First-principles data

At the r2SCAN meta-GGA level, slip by 1/6[11-2] on (111) in CdTe (F-43m) (in the glide set, with 10×10²⁰ free electrons per cm³) shows a slip vector length of 2.677 Å. At the r2SCAN meta-GGA level, slip by 1/3[1̄21̄0] on the (101̄0) plane in InN (P6₃mc, #186) (between atomic planes 1.02 Å apart, between its closer planes) shows a slip vector length of 3.548 Å. At the r2SCAN meta-GGA level, slip by 1/2[11̄1] on the (110) plane in V (Im3̄m, #229) (under 2% compressive biaxial strain in the plane) shows a slip vector length of 2.532 Å. At the r2SCAN meta-GGA level, slip by 1/2[11̄0] on the (111) plane in GaP (F4̄3m, #216) (in the shuffle set, under 3% compressive strain along the plane's normal, counting the work against that constant stress) shows a slip vector length of 3.855 Å. According to r2SCAN meta-GGA, slip by 1/2[11̄0] on the (111) plane in AlSb (F4̄3m, #216) (in the shuffle set) has a slip vector length of 4.368 Å. According to r2SCAN meta-GGA, slip by 1/2[11-1] on (112) in TiAl3 (I4/mmm) (between atomic planes 2.29 Å apart) has a slip vector length of 5.063 Å. At the r2SCAN meta-GGA level, slip by 1/2[11̄0] on the (111) plane in NiSi₂ (Fm3̄m, #225) (between atomic planes 1.52 Å apart, under 2% compressive biaxial strain in the plane) shows a slip vector length of 3.732 Å. At the r2SCAN meta-GGA level, slip by 1/2[11̄0] on the (111) plane in Ge (Fd3̄m, #227) (in the shuffle set) shows a slip vector length of 4.014 Å. At the r2SCAN meta-GGA level, slip by 1/2[110] on the (001) plane in Si (Fd3̄m, #227) (between atomic planes 1.36 Å apart) shows a slip vector length of 3.850 Å. According to r2SCAN meta-GGA, slip by 1/6[11-2] on (111) in GaSb (F-43m) (in the glide set, with 10×10²⁰ free holes per cm³) has a slip vector length of 2.504 Å. According to r2SCAN meta-GGA, slip by 1/2[11̄0] on the (111) plane in BN (F4̄3m, #216) (in the glide set) has a slip vector length of 2.552 Å. At the r2SCAN meta-GGA level, slip by 1/2[1-11] on (110) in W (Im-3m) shows a slip vector length of 2.744 Å. At the r2SCAN meta-GGA level, slip by 1/3[1̄21̄0] on the (101̄0) plane in GaN (P6₃mc, #186) (between atomic planes 1.86 Å apart, under 3% tensile strain along the plane's normal, counting the work against that constant stress) shows a slip vector length of 3.184 Å. According to r2SCAN meta-GGA, slip by 1/3[-12-10] on (10-10) in Re (P63/mmc) has a slip vector length of 2.759 Å. At the r2SCAN meta-GGA level, slip by [100] on (001) in CaF2 (Fm-3m) (between atomic planes 1.36 Å apart) shows a slip vector length of 5.438 Å. According to r2SCAN meta-GGA, slip by 1/3[2-1-10] on (01-10) in NbSi2 (P6222) (between atomic planes 0.66 Å apart) has a slip vector length of 4.794 Å. According to r2SCAN meta-GGA, slip by 1/3[1̄21̄0] on the (101̄0) plane in CdS (P6₃mc, #186) (between atomic planes 2.42 Å apart, under 3% tensile strain along the plane's normal, counting the work against that constant stress) has a slip vector length of 4.164 Å. At the r2SCAN meta-GGA level, slip by 1/6[112̄] on the (111) plane in InSb (F4̄3m, #216) (in the glide set, under 2% tensile biaxial strain in the plane) shows a slip vector length of 2.730 Å. According to r2SCAN meta-GGA, slip by 1/2[11̄0] on the (111) plane in InAs (F4̄3m, #216) (in the shuffle set, under 3% tensile strain along the plane's normal, counting the work against that constant stress) has a slip vector length of 4.320 Å. At the r2SCAN meta-GGA level, slip along [010] on the (100) plane of Ga₂O₃ (C2/m, #12) (between atomic planes 1.82 Å apart, axes b < c < a) shows a slip vector length of 3.040 Å. According to r2SCAN meta-GGA, slip by 1/3[2-1-10] on (01-11) in WC (P-6m2) has a slip vector length of 2.913 Å. At the r2SCAN meta-GGA level, slip by 1/2[11̄1] on the (110) plane in Ta (Im3̄m, #229) (under 3% compressive strain along the plane's normal, counting the work against that constant stress) shows a slip vector length of 2.862 Å. According to r2SCAN meta-GGA, slip by 1/2[11̄0] on the (111) plane in Ni₃Si (Pm3̄m, #221) (between atomic planes 2.00 Å apart) has a slip vector length of 2.450 Å. According to r2SCAN meta-GGA, slip by 1/3[-1-123] on (11-22) in Zn (P63/mmc) has a slip vector length of 5.575 Å. At the r2SCAN meta-GGA level, slip by 1/6[112̄] on the (111) plane in Ag (Fm3̄m, #225) (beside an intrinsic fault, as in twinning) shows a slip vector length of 1.676 Å. According to r2SCAN meta-GGA, slip by 1/6[112̄] on the (111) plane in GaAs (F4̄3m, #216) (in the glide set) has a slip vector length of 2.314 Å. According to r2SCAN meta-GGA, slip by 1/2[11̄1] on the (110) plane in CuBe (Pm3̄m, #221) has a slip vector length of 2.315 Å. At the r2SCAN meta-GGA level, slip by 1/2[11̄1] on the (110) plane in Nb (Im3̄m, #229) shows a slip vector length of 2.861 Å. At the r2SCAN meta-GGA level, slip by 1/3[21̄1̄0] on the (011̄1) plane in TiB₂ (P6/mmm, #191) (between atomic planes 1.35 Å apart) shows a slip vector length of 3.025 Å.